Simulation summary

am-InGaZnO4, O atom (neighbours Zn at 1.87 Å (which has 4 O), Zn at 1.93 Å (5 O), Ga at 1.95 Å (5 O); 2.6 Å from the defect) at interstitial H (charge -1; as H on metal; nearest metals Ga at 1.8 Å, In at 1.9 Å, Ga at 2.7 Å, Zn at 3.0 Å and In at 3.1 Å)
functional: HSE06 on r2SCAN geometries
remark: such values missed their lab check; a learned potential made the glass; usually not the lowest form at this charge
¹⁷O quadrupole coupling constant (C_Q): 1.55 MHz
quadrupolar asymmetry parameter ηQ: 0.86

sphalerite ZnSe, Be_{Zn}, neutral defects, 1 × 10²⁰ cm⁻³, 300 K, RTA
functional: r2SCAN + T-matrix and Boltzmann transport
remark: this method missed its lab check; a lower structure may have been missed; this charge state may not be the stable one
frequency below which phonons contribute 50% of κL: 1.3 THz
Λph at 50% cumulative κph: 130 nm